NiCu3Ga (Cmcm) by DFT (r2SCAN) => avg. Bader charge (Ni) -0.16 e, avg. Bader charge (Cu) -0.04 e, avg. Bader charge (Ga) 0.29 e